Simulation summary

According to DFT (r2SCAN), the bound He–vacancy pair, with the vacancy on the Al site, in Al1 Ni3 in Pm-3m (nearest neighbors of He: 12 Ni) (remark: not checked against measurements; run without spin, though r2SCAN would give the crystal moments) has a binding energy Eb between the vacancy and the He interstitial (zero-point vibrations omitted, positive if binding is favourable) of 2.74 eV and an Eb of interstitial He to the vacancy (with ZPE, Eb > 0 for attraction) of 2.72 eV.

According to PBEsol on rescaled r2SCAN geometries, He trapped at a vacancy of Ti in Ti2N in P42/mnm (He next to 3 N) (remark: not checked against measurements) has a binding energy Eb between the vacancy and the He interstitial (zero-point vibrations omitted, positive if binding is favourable) of 1.73 eV and a trapping energy of interstitial helium at the vacancy (positive if trapping is favourable, including r2SCAN zero-point energy) of 1.70 eV.

According to r2SCAN+rVV10 on rescaled r2SCAN geometries, He trapped at a vacancy of Ti in TiAl3 in I4/mmm (He next to 12 Al) (remark: not checked against measurements) has a binding energy Eb between the vacancy and the He interstitial (zero-point vibrations omitted, positive if binding is favourable) of 2.54 eV and a trapping energy of interstitial helium at the vacancy (positive if trapping is favourable, including r2SCAN zero-point energy) of 2.56 eV.

According to DFT (r2SCAN), He bound to a monovacancy in Ti in P63/mmc (nearest neighbors of He: 3 Ti) (remark: not checked against measurements) has a binding energy Eb between the vacancy and the He interstitial (zero-point vibrations omitted, positive if binding is favourable) of 1.28 eV and an Eb of interstitial He to the vacancy (with ZPE, Eb > 0 for attraction) of 1.33 eV.